{"compound": "low-cristobalite SiO2 (101) facet terminated by single silanols at 4.9/nm²", "system": "C atom (in C9H24N3Zr; bonded to 3 H and N; 3.9 Å above the adsorbate-free surface's top heavy atom; one of 2 alike) of the adsorbed product of the step O-H* + Zr(NEtMe)4 → O-Zr(NEtMe)3* + HNEtMe, 0.61 nm⁻² coverage", "method": "PBEsol ΔSCF on r²SCAN+rVV10 geometries", "remark": "not checked against measurements; the product may have lower forms", "C 1s core-level shift (CLS) referenced to C bonded to 3 H and N in a free Zr(NMeEt)4 molecule [eV]": -0.05}
{"compound": "hydroxylated m-HfO2(-111) with terminal and bridging OH coverages of 2.3 and 2.3 nm⁻²", "system": "C atom (bonded to 2 C and S) of intact adsorbed PhSH, 0.76 nm⁻² coverage", "method": "r²SCAN ΔSCF on r²SCAN+rVV10 geometries", "remark": "not checked against measurements", "core-level C 1s binding-energy shift (relative to C bonded to 2 C and S in gaseous PhSH) [eV]": -0.76, "initial-state part of the C 1s shift (relative to C bonded to 2 C and S in gaseous PhSH) [eV]": 0.37, "final-state (screening) part of the C 1s shift (relative to C bonded to 2 C and S in gaseous PhSH) [eV]": -1.13}
{"compound": "α-Al2O3 (0001) (hydroxylated, bridging OH: 15.3 nm⁻²)", "system": "C atom (in a molecule with no bond to the surface; bonded to O and 2 C; one of 2 alike) of intact adsorbed acetylacetone (enol), 0.73 nm⁻² coverage", "method": "PBEsol ΔSCF on r²SCAN+rVV10 geometries", "remark": "not checked against measurements; less sure, as electrons probably drifted into a level that the hole pulls down", "C 1s CLS (ref. C in gas-phase acacH, bonded to O and 2 C, heavy-neighbour distances 1.25, 1.43 and 1.50 Å) [eV]": -1.01}
{"compound": "Ru(0001), with a quarter layer of O in hcp hollows (2×2)", "system": "C atom (in C7H9; bonded to H and 2 C, and to Ru of the surface; C-C 1.43 to 1.45 Å, C-surface Ru 2.23 Å; one of 3 alike) of the adsorbed product of the step Ru(EtCp)2 → Ru(EtCp)* + EtCp*, coverage 0.99 per nm²", "method": "r²SCAN ΔSCF on r²SCAN+rVV10 geometries", "remark": "not checked against measurements; the product may have lower forms", "C 1s binding energy shift relative to C bonded to H, 2 C and Ru in gas-phase Ru(EtCp)2 (1.43, 1.43 and 2.18 Å from its heavy neighbors), with the adsorbate-free surface's work function added [eV]": -0.46, "initial-state part of the C 1s shift (relative to C bonded to H, 2 C and Ru in gaseous Ru(EtCp)2, 1.43, 1.43 and 2.18 Å from its heavy neighbours, after adding the adsorbate-free surface's work function) [eV]": 1.87, "final-state (screening) part of the C 1s shift (relative to C bonded to H, 2 C and Ru in gaseous Ru(EtCp)2, 1.43, 1.43 and 2.18 Å from its heavy neighbours, after adding the adsorbate-free surface's work function) [eV]": -2.33}
{"compound": "bare Mo(110)", "system": "C atom (in C3H9Si; bonded to 3 H and Si) of the adsorbed product of the step SiHMe3 → SiMe3* + H*, coverage 0.89 per nm²", "method": "RPBE ΔSCF on r²SCAN+rVV10 geometries", "remark": "not checked against measurements; the product may have lower forms", "core-level C 1s binding-energy shift (relative to C bonded to 3 H and Si in gaseous SiHMe3, after adding the adsorbate-free surface's work function) [eV]": -1.59}
{"compound": "bare Si(100) in the p(2×2) buckled-dimer reconstruction", "system": "C atom (bonded to 3 H and Si; one of 3 alike) of intact adsorbed SiMe3F, 0.85 nm⁻² coverage", "method": "HSE06 ΔSCF on r²SCAN+rVV10 geometries", "remark": "not checked against measurements; at best metastable, as a reacted form is lower", "core-level C 1s binding-energy shift (relative to C bonded to 3 H and Si in gaseous SiMe3F) [eV]": -0.23}